[harmonic transition-state theory on optB88-vdW//rev-vdW-DF2] surface reaction RuH2(PF3)2_ads → RuH2(PF3)_ads + PF3_ads at the Al/Ru-terminated (110) surface of RuAl (remark: the same calculation in rev-vdW-DF2 missed its lab check on barriers; a bond is so stretched that an adsorbate may be little more than its pieces; a ligand is bound by another atom than usual): 200 °C forward rate constant, log10(k/s⁻¹) = 12.3, 300 °C forward rate constant, log10(k/s⁻¹) = 12.4, 400 °C forward rate constant, log10(k/s⁻¹) = 12.4
[harmonic transition-state theory on RPBE//rev-vdW-DF2] the reaction CH2CHCHCCH2* → CH2CCHCCH2* + H* on Al/Cu-terminated η2-CuAl(001) (axes b < c < a): 200 °C forward rate constant, log10(k/s⁻¹) = -1.6, 300 °C forward rate constant, log10(k/s⁻¹) = 1.0, 400 °C forward rate constant, log10(k/s⁻¹) = 2.8, log10 of the reverse rate constant in s⁻¹ at 300 °C, per site at unit coverages = 5.8, log10 of the reaction probability per gas-surface collision at 300 °C = -6.4
[harmonic transition-state theory on optB88-vdW//rev-vdW-DF2] CH3N(CH3)CHCH(ads) → CH3N(CH2)CHCH(ads) + H(ads) on CoSi2(110) with mixed Co/Si termination (remark: the same calculation in rev-vdW-DF2 missed its lab check on barriers): 200 °C forward rate constant, log10(k/s⁻¹) = 2.5, 300 °C forward rate constant, log10(k/s⁻¹) = 4.2, 400 °C forward rate constant, log10(k/s⁻¹) = 5.4, log10 of the reverse rate constant in s⁻¹ at 300 °C, per site at unit coverages = 7.0
[harmonic transition-state theory on optB88-vdW//rev-vdW-DF2] transfer of the cyclo-C(CH2CH2)CHCHCHCH ligand from the Mo adatom of Mo(cyclo-C(CH2CH2)CHCHCHCH)* to the Mo(110) surface (remark: the same calculation in rev-vdW-DF2 missed its lab check on barriers; an adsorbate's ring lies on the surface, and has nearly left its metal; the barrier may be far too high, as the path may not begin at the reactant's lowest pose): 200 °C forward rate constant, log10(k/s⁻¹) = 7.6, 300 °C forward rate constant, log10(k/s⁻¹) = 8.5, 400 °C forward rate constant, log10(k/s⁻¹) = 9.1
[harmonic transition-state theory on RPBE//rev-vdW-DF2] elementary step AlCl3* → AlCl2* + Cl* on the Al/Cu-terminated θ-CuAl2(101) surface: 200 °C forward rate constant, log10(k/s⁻¹) = 12.3, 300 °C forward rate constant, log10(k/s⁻¹) = 12.4, 400 °C forward rate constant, log10(k/s⁻¹) = 12.4, log10 of the reverse rate constant in s⁻¹ at 300 °C, per site at unit coverages = 12.2, log10 of the reaction probability per gas-surface collision at 300 °C = 0.0
[harmonic transition-state theory on RPBE//rev-vdW-DF2] reaction H2O* + O* → 2 OH* on Rh(211) precovered with 7.5 O per nm², lateral cell area: 1.07 nm² (remark: the layer rearranges into a higher form than its reference, and a lower one may exist): common logarithm of the rate constant of the forward reaction in s⁻¹ per site, at 200 °C and unit coverages = 9.9, common logarithm of the rate constant of the forward reaction in s⁻¹ per site, at 300 °C and unit coverages = 10.2, common logarithm of the rate constant of the forward reaction in s⁻¹ per site, at 400 °C and unit coverages = 10.5, log10 of the reverse rate constant in s⁻¹ at 300 °C, per site at unit coverages = 5.6
[harmonic transition-state theory on optB88-vdW//rev-vdW-DF2] AlH(CH3)2* dissociation to Al(CH3)2* and H* on the Al/Ir-terminated IrAl(110) surface at a preadsorbed Cl coverage of 7.8 nm⁻², lateral cell area: 1.02 nm² (remark: the same calculation in rev-vdW-DF2 missed its lab check on clean surfaces' barriers; an adsorbed state may be short-lived; it may split as it lands; the saddle has no imaginary mode on a rigid slab; the layer rearranges into a higher form than its reference, and a lower one may exist; the saddle is mainly another motion than the bond's breaking): 200 °C forward rate constant, log10(k/s⁻¹) = 10.7, 300 °C forward rate constant, log10(k/s⁻¹) = 10.9, 400 °C forward rate constant, log10(k/s⁻¹) = 11.1
[harmonic transition-state theory on optB88-vdW//rev-vdW-DF2] reaction SiH3CH3* → CH3* + SiH3* on Ni/Si-terminated NiSi(111) precovered with 2.6 PF3 per nm², lateral cell area: 1.16 nm² (remark: the same calculation in rev-vdW-DF2 missed its lab check on clean surfaces' barriers): 200 °C forward rate constant, log10(k/s⁻¹) = -4.9, 300 °C forward rate constant, log10(k/s⁻¹) = -2.0, 400 °C forward rate constant, log10(k/s⁻¹) = 0.0, log10 of the reverse rate constant in s⁻¹ at 300 °C, per site at unit coverages = -12.0, common logarithm of the reaction probability per surface collision from the gas phase at 300 °C, layer blocking not included = -13.8